| Crystal | Case | Functional | Remark | Result |
|---|---|---|---|---|
| amorphous HfO2 with 6.7 OH per nm² | reaction C4H9S* → C4H8 + S* + H* at a full inhibitor layer of butanethiol (bound by BuSH + OH* → C4H9S* + H2O; 3.3 per nm²), 1.19 nm² cell | transition-state theory on HSE06-D3(BJ)//r²SCAN+rVV10 | r2SCAN+rVV10 missed its lab check on layers' densities and losses; one patch of a glass that a learned potential made; with estimated vibrations | log10 of the net turnover frequency in s⁻¹ at 150 °C, neglecting competing reactions -12.5; log10 of the net turnover frequency in s⁻¹ at 250 °C, neglecting competing reactions -7.7; log10 of the net turnover frequency in s⁻¹ at 350 °C, neglecting competing reactions -4.5; log10 of the net turnover frequency in s⁻¹ at 450 °C, neglecting competing reactions -2.1 |
| bare W(110) slab | reaction [C4H10O3P]H* + Hf(NMe2)4 → [C4H10O3P]Hf(NMe2)3* + HNMe2 (Hf(NMe2)4 = tetrakis(dimethylamido)hafnium) at a full inhibitor layer of butylphosphonic acid (bound by BuPO3H2 → PC4H10O3* + ½ H2; 5.4 per nm²), less one molecule per cell,, 1.48 nm² supercell, gas pressure 10 Pa | transition-state theory on rev-vdW-DF2//r²SCAN+rVV10 | not checked against measurements; a chelated product may be lower; a product has no bond to the surface, and might desorb; other bonds change too; the reference layer relaxed to a lower form; with estimated vibrations | log10 of the net turnover frequency in s⁻¹ at 150 °C, neglecting competing reactions -18.3; log10 of the net turnover frequency in s⁻¹ at 250 °C, neglecting competing reactions -16.1; log10 of the net turnover frequency in s⁻¹ at 350 °C, neglecting competing reactions -14.6 |
| a-Al2O3 with chemisorbed Ru(CO)3(tmm·H) (OH: 7.2 nm⁻², bound through O, formed from Ru(tmm)(CO)3 + O-H*) | reaction Ru(CO)3(tmm·H)* + H2 → RuH(CO)3* + tmm·H2, 1.11 nm² supercell, gas pressure 10 Pa | transition-state theory on optB88-vdW//r²SCAN+rVV10 | not checked against measurements; one patch of a glass that a learned potential made; the precursor's own reaction is doubtful; the slab has a lower form | log10 of the net turnover frequency in s⁻¹ at 150 °C, neglecting competing reactions -12.5; log10 of the net turnover frequency in s⁻¹ at 250 °C, neglecting competing reactions -9.5; log10 of the net turnover frequency in s⁻¹ at 350 °C, neglecting competing reactions -7.4; log10 of the net turnover frequency in s⁻¹ at 450 °C, neglecting competing reactions -6.0 |
| model SiOCH: methylated a-SiO2, 2.8 Si-CH3 nm⁻², 1.4 OH nm⁻² | reaction C-H* + RuO4 → C-(RuO4·H)*, 1.45 nm² supercell, gas pressure 10 Pa | transition-state theory on rev-vdW-DF2//r²SCAN+rVV10 | this method missed its lab check on sticking probabilities; a lower, reacted state exists; one patch of a glass that a learned potential made; the slab may have a lower form | log10 of the net turnover frequency in s⁻¹ at 150 °C, neglecting competing reactions -9.5; log10 of the net turnover frequency in s⁻¹ at 250 °C, neglecting competing reactions -7.7; log10 of the net turnover frequency in s⁻¹ at 350 °C, neglecting competing reactions -6.4; log10 of the net turnover frequency in s⁻¹ at 450 °C, neglecting competing reactions -6.3 |
| bare Ru(0001) slab | reaction Ti(NMe2)4 → Ti(NMe2)3* + NMe2* (Ti(NMe2)4 = tetrakis(dimethylamido)titanium) at a full inhibitor layer of (dimethylamino)trimethylsilane (bound by SiMe3(NMe2) → SiC5H14N* + ½ H2; 1.9 per nm²), 1.57 nm² supercell, gas pressure 10 Pa | transition-state theory on rev-vdW-DF2//r²SCAN+rVV10 | not checked against measurements; from a constrained structure, not a true saddle; the inhibitors move aside, over an unknown barrier; the product can fall back, so it assumes a further step that takes 1 s; the top may be a constrained point on the way into the layer; with estimated vibrations | log10 of the net turnover frequency in s⁻¹ at 150 °C, neglecting competing reactions -21.6; log10 of the net turnover frequency in s⁻¹ at 250 °C, neglecting competing reactions -21.4; log10 of the net turnover frequency in s⁻¹ at 350 °C, neglecting competing reactions -21.2 |
| Si(100)-(2×1), with one H on each dimer atom | reaction Si-H* + Ru(C6H6)(chd) → Si-Ru(C6H6)(chd·H)* (Ru(C6H6)(chd) = (benzene)(1,3-cyclohexadiene)ruthenium), 1.18 nm² cell, gas at 10 Pa | transition-state theory on rev-vdW-DF2//r²SCAN+rVV10 | this method missed its lab check on sticking probabilities; a lower path may exist; the product can fall back, so it assumes a further step that takes 1 s; with estimated vibrations | log10 of the net turnover frequency in s⁻¹ at 150 °C, neglecting competing reactions -11.4; log10 of the net turnover frequency in s⁻¹ at 250 °C, neglecting competing reactions -11.1; log10 of the net turnover frequency in s⁻¹ at 350 °C, neglecting competing reactions -11.7; log10 of the net turnover frequency in s⁻¹ at 450 °C, neglecting competing reactions -12.2 |
| amorphous Si3N4, surface groups: 4.3 NH2/nm² + 4.3 NH/nm² | reaction N-H* + MoCl5 → N-MoCl4* + HCl at a full inhibitor layer of hexafluoroacetylacetone (enol) (bound by Hhfac + NH2* → C5HO2F6* + NH3; 1.7 per nm²), less one molecule per cell,, 1.16 nm² supercell, gas pressure 10 Pa | transition-state theory on optB88-vdW//r²SCAN+rVV10 | not checked against measurements; its edge-sharing tetrahedra may be unusually reactive; one patch of a glass that a learned potential made; the slab has a lower form; with estimated vibrations | log10 of the net turnover frequency in s⁻¹ at 250 °C, neglecting competing reactions 1.5; log10 of the net turnover frequency in s⁻¹ at 400 °C, neglecting competing reactions 1.0; log10 of the net turnover frequency in s⁻¹ at 550 °C, neglecting competing reactions 0.7 |
| bare Mo(110) | reaction MoCp2H2 → MoH(C5H5)2* + H* (MoCp2H2 = bis(cyclopentadienyl)dihydridomolybdenum) at a full inhibitor layer of butanethiol (bound by BuSH → C4H9S* + ½ H2; 5.9 per nm²), 1.54 nm² cell, gas at 10 Pa | transition-state theory on optB88-vdW//r²SCAN+rVV10 | not checked against measurements; from a constrained structure, not a true saddle; the final products' energy is unknown; the inhibitors move aside, over an unknown barrier; the top may be a constrained point on the way into the layer; with estimated vibrations | log10 of the net turnover frequency in s⁻¹ at 150 °C, neglecting competing reactions -42.8; log10 of the net turnover frequency in s⁻¹ at 250 °C, neglecting competing reactions -34.9; log10 of the net turnover frequency in s⁻¹ at 350 °C, neglecting competing reactions -29.4 |
| Cu2O(100) with 5.6 bridging OH per nm² (a model of copper's native oxide) | reaction O-H* + Ta(NMe2)5 → O-Ta(NMe2)4* + HNMe2 (Ta(NMe2)5 = pentakis(dimethylamido)tantalum), 1.43 nm² cell, gas at 10 Pa | transition-state theory on r²SCAN+rVV10 | this method missed its lab check on sticking probabilities | log10 of the net turnover frequency in s⁻¹ at 150 °C, neglecting competing reactions 4.1; log10 of the net turnover frequency in s⁻¹ at 250 °C, neglecting competing reactions 4.0; log10 of the net turnover frequency in s⁻¹ at 350 °C, neglecting competing reactions 3.7; log10 of the net turnover frequency in s⁻¹ at 450 °C, neglecting competing reactions 2.9 |
| clean TiN(100) | reaction Ru(chd)(CO)3 → Ru(chd)(CO)2* + CO* (Ru(chd)(CO)3 = tricarbonyl(1,3-cyclohexadiene)ruthenium) at a full inhibitor layer of acetic acid (bound by AcOH → C2H3O2* + ½ H2; 5.6 per nm²), 1.78 nm² supercell, gas pressure 10 Pa | transition-state theory on rev-vdW-DF2//r²SCAN+rVV10 | not checked against measurements; from a constrained structure, not a true saddle; its electronic state is in doubt; the final products' energy is unknown; with estimated vibrations | log10 of the net turnover frequency in s⁻¹ at 150 °C, neglecting competing reactions -44.9; log10 of the net turnover frequency in s⁻¹ at 250 °C, neglecting competing reactions -36.9; log10 of the net turnover frequency in s⁻¹ at 350 °C, neglecting competing reactions -31.4 |
| bare Cu(111) slab | reaction Hf(NMe2)4 → C8H23HfN4* + H* (by C-H scission; Hf(NMe2)4 = tetrakis(dimethylamido)hafnium) at a full inhibitor layer of butanethiol (bound by BuSH → C4H9S* + ½ H2; 6.1 per nm²), 1.48 nm² supercell, gas pressure 10 Pa | transition-state theory on r²SCAN+rVV10 | not checked against measurements; a surface atom is drawn up, over an unknown barrier; from a constrained structure, not a true saddle; the final products' energy is unknown; with estimated vibrations | log10 of the net turnover frequency in s⁻¹ at 150 °C, neglecting competing reactions -47.0; log10 of the net turnover frequency in s⁻¹ at 250 °C, neglecting competing reactions -39.0; log10 of the net turnover frequency in s⁻¹ at 350 °C, neglecting competing reactions -33.6 |
| amorphous TiO2 with 4.1 OH/nm² | reaction MoCl5 → MoCl4* + Cl* at a full inhibitor layer of ethanol (bound by EtOH + OH* → C2H5O* + H2O; 4.1 per nm²), less one molecule per cell,, 1.46 nm² supercell, gas pressure 10 Pa | transition-state theory on rev-vdW-DF2//r²SCAN+rVV10 | not checked against measurements; from a constrained structure, not a true saddle; one patch of a glass that a learned potential made; the constraint may raise the top; the product can fall back, so it assumes a further step that takes 1 s; with estimated vibrations | log10 of the net turnover frequency in s⁻¹ at 250 °C, neglecting competing reactions 2.3; log10 of the net turnover frequency in s⁻¹ at 400 °C, neglecting competing reactions -1.3; log10 of the net turnover frequency in s⁻¹ at 550 °C, neglecting competing reactions -3.6 |
| hydroxylated monoclinic ZrO2(-111) facet bearing 4.5 bridging OH groups per square nanometer | reaction O-H* + MoO2Cl2 → O-MoO2Cl* + HCl at a full inhibitor layer of aniline (bound by aniline + OH* → C6H6N* + H2O; 2.3 per nm²), 1.33 nm² supercell, gas pressure 10 Pa | transition-state theory on optB88-vdW//r²SCAN+rVV10 | not checked against measurements; from a constrained structure, not a true saddle; the products lie above the transition state; the separated products may be too high; with estimated vibrations | log10 of the net turnover frequency in s⁻¹ at 250 °C, neglecting competing reactions -1.3; log10 of the net turnover frequency in s⁻¹ at 400 °C, neglecting competing reactions 1.6; log10 of the net turnover frequency in s⁻¹ at 550 °C, neglecting competing reactions 1.3 |
| bare Pt(111) slab | reaction [C2H3O2]* + HfCl4 → Cl* + [C2H3O2]HfCl3* at a full inhibitor layer of acetic acid (bound by AcOH → C2H3O2* + ½ H2; 7.2 per nm²), 1.67 nm² supercell, gas pressure 10 Pa | transition-state theory on optB88-vdW//r²SCAN+rVV10 | not checked against measurements; an inhibitor lifts off the surface, over an unknown barrier; an unconfirmed saddle; includes a rearrangement of the surface; the product can fall back, so it assumes a further step that takes 1 s; with estimated vibrations | log10 of the net turnover frequency in s⁻¹ at 150 °C, neglecting competing reactions 4.1; log10 of the net turnover frequency in s⁻¹ at 250 °C, neglecting competing reactions 1.9; log10 of the net turnover frequency in s⁻¹ at 350 °C, neglecting competing reactions -0.4 |